When the Cs2PbCl6 (110)/ZnTe (110) heterojunction is calculated with r²SCAN+rVV10 with HSE06 band edges, the valence band step from ZnTe to Cs2PbCl6 is -2.33 eV and the conduction band step from ZnTe to Cs2PbCl6 is -1.94 eV.

We ran r²SCAN+rVV10 with HSE06 band edges on an YRh2 (110)/Ba2TiO4 (10-1) stack (remark: this method failed a lab check: a barrier's change between two metals on one substrate) and found that its n-SBH is 1.88 eV and its p-SBH is 3.88 eV.

We ran HSE06 + SOC on the CdxMg1−xS (x = 0.3125)/In0.0625Al0.4375Ga0.5As heterojunction, (110) orientation, at the in-plane lattice constant of Ge (remark: this method failed a lab check: barrier for electrons) and found that its conduction band step from Cd0.3125Mg0.6875S to In0.0625Al0.4375Ga0.5As is 0.325 eV.

When a SrPd2 (111)/SiC2N4 (111) stack is calculated with r²SCAN+rVV10 with HSE06 band edges (remark: this method failed a lab check: a barrier's change between two metals on one substrate), the n-SBH is 1.66 eV and the p-SBH is 3.90 eV.

When a RuSb2 (010)/InGaP2 (100) [zincblende (110)] junction, coincidence cell 3 is calculated with r²SCAN+rVV10, the W_sep is 1.44 J m⁻², the shortest nearest-neighbour distance across the interface is 2.45 angstrom and the interface dipole potential is -0.342 eV.

We ran r²SCAN+rVV10 on the WSe2/MoxW1−xS2 (x = 0.75) vdW heterojunction and found that its interlayer binding energy is 17.7 meV/Å², its vertical distance between the layers is 3.50 angstrom and its interface dipole energy is -0.0436 eV.

When the Ga2AsP (100) [zincblende (110)]/BaPdS2 (110) heterojunction is calculated with r²SCAN+rVV10 with HSE06 band edges, the valence band step from BaPdS2 to Ga2AsP is 0.390 eV and the conduction band step from BaPdS2 to Ga2AsP is 0.947 eV.

We ran a dielectric-dependent hybrid + SOC on the β-Al0.25In0.25Ga1.5O3/β-AlGaO3 heterojunction, (−201) orientation, at the in-plane lattice constant of β-Ga2O3 and found that its conduction band step from β-Al0.25In0.25Ga1.5O3 to β-AlGaO3 is 0.700 eV, its theoretical energy gap of β-Al0.25In0.25Ga1.5O3 is 5.05 eV and its theoretical energy gap of β-AlGaO3 is 6.05 eV.

When the AlGaAs2 (100) [zincblende (110)]/CuAlSe2 (110) heterojunction is calculated with r²SCAN+rVV10 with HSE06 band edges, the valence band step from CuAlSe2 to AlGaAs2 is 0.603 eV and the conduction band step from CuAlSe2 to AlGaAs2 is 0.0436 eV.

When BL SbI3 is calculated with r²SCAN+rVV10, the work of separation W_sep is 0.195 J m⁻², the shear stiffness Ks is 9.60 GPa/nm and the vertical gap between the layers' outermost atomic centres is 3.37 angstrom.

When P6/mmm ZrB2(10-11) on P6/mmm ScB2(10-11), fit 2 is calculated with r²SCAN+rVV10, the W_sep is 2.80 J m⁻², the shortest nearest-neighbour distance across the interface is 1.80 angstrom and the Φ(ZrB2) − Φ(ScB2) is 0.344 eV.

When I-42d AgAlTe2(110) on P4/nmm LaCuOS(101) is calculated with r²SCAN+rVV10 with HSE06 band edges, the valence band step from LaCuOS to AgAlTe2 is 0.558 eV and the conduction band step from LaCuOS to AgAlTe2 is -0.336 eV.

We ran r²SCAN+rVV10 on a BaSnO3 (110)/MgAl2O4 (110) junction, coincidence cell 2 and found that its W_sep is 2.96 J m⁻², its shortest nearest-neighbour distance across the interface is 1.86 angstrom and its interface dipole potential is 0.00839 eV.

We ran r²SCAN+rVV10 with HSE06 band edges on the GeSe/WS2 vdW heterojunction (remark: this method failed a lab check: barrier for holes) and found that its valence band step from GeSe to WS2 is -0.826 eV.

We ran r²SCAN+rVV10 with HSE06 band edges on I4mm BaSrTi2O6(110) [perovskite (100)] on Fd-3m MgAl2O4(100), fit 2 and found that its valence band step from MgAl2O4 to BaSrTi2O6 is 1.76 eV and its conduction band step from MgAl2O4 to BaSrTi2O6 is -2.20 eV.

When P4/nmm BaZrN2(001) on Amm2 BaTiO3(100), fit 3 is calculated with r²SCAN+rVV10 with HSE06 band edges, the valence band step from BaTiO3 to BaZrN2 is 2.94 eV and the conduction band step from BaTiO3 to BaZrN2 is 1.41 eV.

When a MoP (10-10)/Ba3As14 (001) junction is calculated with r²SCAN+rVV10 (remark: this method failed a lab check: work of separation), the W_sep is 0.584 J m⁻².

We ran DFT-r2SCAN on SiO2/HfO2 (amorphous, oxide dipole layer with Mg/Hg = 75/25) (remark: a learned potential made the glass) and found that its shift in threshold voltage is -0.626 V, its added thickness is 1.74 angstrom and its formation energy per cation from the crystalline oxide is 0.056 eV.

When P63/mmc C(0001) on P21/c LaVO4(011) is calculated with r²SCAN+rVV10 (remark: this method failed a lab check: work of separation), the W_sep is 0.209 J m⁻².

We ran r²SCAN with HSE06 band edges on a TiN/Cd2SeTe (001) Schottky junction (remark: this method failed a lab check: a barrier's change between two contacts on one III–V crystal; this method failed a lab check: a barrier's change between two nitrides or other such compounds on Si or Ge) and found that its n-SBH is 0.140 eV and its p-SBH is 0.957 eV.

When a Pt (100)/SrNbO3 (100) junction, coincidence cell 4 is calculated with r²SCAN+rVV10, the W_sep is 3.62 J m⁻², the shortest nearest-neighbour distance across the interface is 2.49 angstrom and the Φ(Pt) − Φ(SrNbO3) is 3.51 eV.

When a CuGaSe2 (110)/TlCl (110) junction is calculated with r²SCAN+rVV10, the W_sep is 0.407 J m⁻², the shortest nearest-neighbour distance across the interface is 2.36 angstrom and the interface dipole potential is 1.19 eV.

We ran r²SCAN+rVV10 on an Au (111)/rhombohedral LaAlO3 (11-20) junction and found that its shortest nearest-neighbour distance across the interface is 2.33 angstrom and its interface dipole potential is 0.916 eV.

When a LaRh2 (110)/HfGeTe4 (010) junction is calculated with r²SCAN+rVV10, the shortest nearest-neighbour distance across the interface is 2.50 angstrom and the interface dipole potential is -0.464 eV.